Calculated properties

## SnHBr + Br⁻ channel of DEA to gaseous SnHBr₂
ωB97M-V//ωB97X-D3(BJ) results
remark: not checked against measurements
0 K thermochemical threshold energy: -1.36 eV

## gas-phase reaction e + SnH₂Cl₂ → SnHCl₂ + H⁺ + 2e
r2SCAN-D4//ωB97X-D3(BJ) results
remark: not checked against measurements
0 K thermochemical threshold energy: 16.49 eV

## gas-phase ion-pair formation e⁻ + 4-NCC6H4NH2 → C6H6N⁺ (SMILES Nc1cc[c]cc1) + CN⁻ + e⁻, parent molecule: 4-aminobenzonitrile
PBE0-D3(BJ)//ωB97X-D3(BJ) results
remark: not checked against measurements
0 K thermochemical threshold energy: 9.69 eV

## the gas-phase dissociative ionization e⁻ + IrCp(CO)(N2) → IrCp(N2) + CO⁺ + 2 e⁻
PBE0-D3(BJ)//ωB97X-D3(BJ) results
remark: not checked against measurements
0 K thermochemical threshold energy: 16.91 eV

## the gas-phase ion-pair formation e⁻ + AlMe2(SiH3) → AlMe(SiH3)⁺ + CH3⁻ + e⁻
r2SCAN-D4//ωB97X-D3(BJ) results
remark: not checked against measurements
0 K thermochemical threshold energy: 9.64 eV

## gas-phase dissociative electron attachment e⁻ + As(OEt)2 → As(OEt)⁻ + OEt
B2GP-PLYP-D3(BJ)//ωB97X-D3(BJ) results
remark: not checked against measurements; a structure keeps a stray imaginary mode
0 K thermochemical threshold energy: 2.23 eV

## the gas-phase dissociative electron attachment e⁻ + SiF2(NH2) → SiF2⁻ + NH2
r2SCAN-D4//ωB97X-D3(BJ) results
remark: not checked against measurements
0 K thermochemical threshold energy: 2.24 eV

## gas-phase reaction e + BClI₂ → BI₂ + Cl⁺ + 2e
PBE0-D3(BJ)//ωB97X-D3(BJ) results
remark: not checked against measurements
0 K thermochemical threshold energy: 17.87 eV